crystal; case; functional; remark; result
clean Cu(111); "Ge atom (bonded to 3 H, and to 3 Cu of the surface; one of 2 alike) of intact adsorbed Ge2H6, 1.14 nm⁻² coverage"; RPBE ΔSCF on r2SCAN+rVV10 geometries; "not checked against measurements; partly dissociated, with a bond stretched by over 18%; a 3p hole stands in for the 3d one; at best metastable, as a reacted form is lower"; Ge 3d5/2 XPS chemical shift vs. Ge bonded to 3 H and Ge in Ge2H6 vapor with the adsorbate-free substrate's work function added -2.24 eV
clean Rh(111); "Ge atom (in GeH; bonded to H, and to 3 Rh of the surface) of reacted GeH4 (split into GeH (on Rh) and 3 × H (on Rh)), 1.01 nm⁻² coverage"; r2SCAN ΔSCF on r2SCAN+rVV10 geometries; "not checked against measurements; a 3p hole stands in for the 3d one; other products may be lower"; "Ge 3d5/2 CLS relative to Ge coordinated to 4 H in an isolated GeH4 molecule, with the pre-adsorption surface work function added -2.85 eV; initial-state Ge 3d5/2 binding energy shift (vs. Ge bound to 4 H in gaseous GeH4, work function of the adsorbate-free surface added) 1.02 eV; relaxation contribution to the Ge 3d5/2 chemical shift relative to Ge bonded to 4 H in the free GeH4 molecule, after addition of the adsorbate-free substrate's work function -3.87 eV"
(2×2)-O_hcp/Ru(0001) at θ_O = 0.25; "Ge atom (in Cl2Ge; bonded to 2 Cl, and to O and Ru of the surface) of reacted GeCl4 (split into Cl2Ge (on O and Ru) and 2 × Cl (on Ru)), 0.99 nm⁻² coverage"; PBEsol ΔSCF on r2SCAN+rVV10 geometries; "not checked against measurements; a 3p hole stands in for the 3d one; other products may be lower"; Ge 3d5/2 CLS relative to Ge coordinated to 4 Cl in an isolated GeCl4 molecule, with the pre-adsorption surface work function added -3.88 eV